Computed values

monoclinic ZrO2 [P2_1/c], Sc at the Zr position, charge 0, spin 1/2, about C1 symmetry, nucleus: O with 2 Zr at 2.02 to 2.05 Å and 1 Sc at 2.15 Å, 2.74 Å from the atom with the most spin | DFT-HSE06 (remark: a lower, rearranged state exists) | isotropic ¹⁷O hyperfine coupling a -3.90 MHz | axial ¹⁷O hyperfine coupling b (A∥ = a + 2b) -5.05 MHz | quadrupole coupling eQVzz/h of ¹⁷O 0.77 MHz | field-gradient asymmetry η 0.41 | net spin on the atom (in its Voronoi cell) 0.027 electrons | net s spin on the atom (in its PAW sphere) 0.001 electrons